Calculated properties

Calculations on the (001) surface plane of Al3Ru2 (I4/mmm) (14.2 Å thick film) with PBEsol yield a surface energy γ of 1.45 J/m².
Calculations on a 2D sheet of Ag2ReCl6 (R-3) (1 monolayer) with vdW-DF-C09 yield a net magnetization of 0.33 μB per atom.
With PBEsol, we obtain for a neutral missing Cu atom (v_Cu) in Cu2Y (Imma) (24-atom host supercell) an average outward movement of the atoms coordinating the defect site of 0.001 Å and a maximum change in position of a host atom of 0.086 Å.
Calculations on Bi substituting for Sn (Bi_Sn) (next to 4 Hf, 4 Ni and 2 Ti) in Sn2Ni2TiHf (Pmn2_1) (1 out of 8) with LDA yield a computed largest gap near E_F of 0.449 eV and a computed energy gap between occupied and unoccupied states of 0.000 eV.
With r2SCAN+rVV10, we obtain for the (110) surface plane of B2 TiRu (Pm-3m) (10.9 Å thick film) (remark: doubtful: it includes the strain energy of another functional's geometry) a surface energy γ of 3.13 J/m².
With MEAM (force field), we obtain for iron palladium (P6_3/mmc) a lowest zone-centre optic mode frequency (negative when imaginary) of 55.75 cm^-1.
Calculations on the (11-20) surface plane of AuIrRb4C4 (P-3m1) (8.3 Å thick film) with HSE06@PBE (remark: doubtful: the k-mesh, or the interpolation on it, may be too coarse) yield an electron affinity of 1.84 eV.
Calculations on Cd7ZnS2Se2Te4 (Pm) with PBEsol yield a volume per atom of 29.4 Å3/atom.
Calculations on the (001) surface plane of Pb3SSe2 (Immm) (6.5 Å thick film) with PET-OMAD-S (machine-learned potential) yield a surface energy γ of 0.59 J/m².
With PBE+D3(BJ), we obtain for a 2D sheet of GaInS2 (P-3m1) (4 monolayers) an energy of cleavage of 0.28 J/m².
Calculations on a 2D sheet of In8Se5S3 with PBE yield a formation energy per atom of -0.53 eV atom⁻¹.
Calculations on 2H-aluminum phosphide with mBJ yield a computed largest gap near E_F of 2.702 eV and a computed energy gap between occupied and unoccupied states of 2.702 eV. In the lab, AlP (phase not stated) shows a band gap of 2.45 eV (approximate).
With GFN1-xTB (tight binding), we obtain for Ge9Sn2C (Cm) a Hill shear modulus of 32.15 GPa, a VRH Young's modulus of 83.83 GPa and a highest Γ-point phonon frequency of the simulation cell of 506.4 cm^-1.
Calculations on a 2D sheet of MoWS2Te2 (Cm) (3 monolayers) with rev-vdW-DF2 yield an E_vac − E_VBM of 5.14 eV.
With PBE+D3(BJ), we obtain for Ga4Sr (I4/mmm) an electronic DOS in a window of about ±0.2 eV centered on the Fermi energy of 0.211 states/eV per atom.
With PET-OMAD-S (machine-learned potential), we obtain for AuAg4Sr (P-6m2) a volume per atom of 20.7 Å3/atom.
Calculations on Al substituting for Sn (next to 4 Sn) in Sn5Ge3Si2 (Cm) (1 in 15) with SCAN (remark: doubtful: it includes the strain energy of another functional's geometry) yield a substitution energy of -0.02 eV.
With PBEsol, we obtain for CdCoO2 (R-3m) a K_0 of 174 GPa.
Calculations on the (100) surface of RuCoGeSi (P21) (13.9 Å film) with r2SCAN (remark: doubtful: it includes the strain energy of another functional's geometry) yield a surface energy γ of 2.21 J/m².
With PBE, we obtain for the (10-10) surface plane of wurtzite aluminum nitride (P6_3mc) (13.5 Å thick film) (remark: doubtful: it includes the strain energy of another functional's geometry) a surface energy γ of 2.29 J/m².
With PBE, we obtain for neutral antisite Mg on the Cd sublattice (Mg_Cd) in CdMgCa2N2I2 (Cmm2) (32-atom cell, chemical potentials of the pure elements) (remark: doubtful: it includes the strain energy of another functional's geometry) a formation energy of -1.33 eV.
With LDA, we obtain for InZrCN (P4/mmm) (remark: doubtful: it includes the strain energy of another functional's geometry) a formation energy per atom of -0.27 eV atom⁻¹.
With PBE+D3(BJ), we obtain for a 2D sheet of zirconium ditelluride (P-3m1) (1 monolayer) an energy of cleavage of 0.57 J/m².
Calculations on a neutral native Mg interstitial (Mg_i) in HgMgS2 (P-4m2) (32-atom cell, chemical potentials of the pure elements) with r2SCAN yield a formation energy of 0.31 eV.